Calculated properties

| compound | space group | observed | method | formation energy [eV atom⁻¹] |
|---|---|---|---|---|
| Zn3Fe2GeS8 | Aem2 | - | DFT (r2SCAN) | -0.66 |
| zinc thioaluminate | R3 | - | DFT (r2SCAN) | -1.00 |
| Cu2HfO4 | P-1 | - | DFT (r2SCAN) | -2.03 |
| zinc thiogallate | Imma | - | DFT (r2SCAN) | -0.73 |
| titanium dioxide | I-42d | TiO2 (rutile, P42/mnm): formation enthalpy = -218 kcal/mol, or -3.15 eV/atom | r2SCANh | -3.21 |
| BeFe(SCN)4 | P2/m | - | r2SCAN+rVV10 | 0.05 |
| tungsten mononitride | Pnma | WN (phase not stated): formation enthalpy = -24 kJ/mol, or -0.124 eV/atom | DFT (r2SCAN) | -0.27 |
| Sr2TaP2 | Pmmn | - | DFT (r2SCAN) | -1.00 |
| In2Ge2Te5 | P1 | - | r2SCAN+rVV10 | -0.23 |
| Tb2FeGa8 | P4/mmm | - | DFT (r2SCAN) | -0.45 |
| CrNi2Ga2 | Cmmm | - | DFT (r2SCAN) | -0.27 |
| Mn2F5 | C2/m | - | r2SCAN+U | -2.85 |
| Mn5PtAs2 | Amm2 | - | r2SCAN+rVV10 | -0.41 |
| FeRuSi2 | P21 | - | DFT (r2SCAN) | -0.45 |
| NiGa2ZrN4 | Cm | - | DFT (r2SCAN) | -0.74 |
| Zn3FeO4 | Pmn21 | - | r2SCAN+U | -1.61 |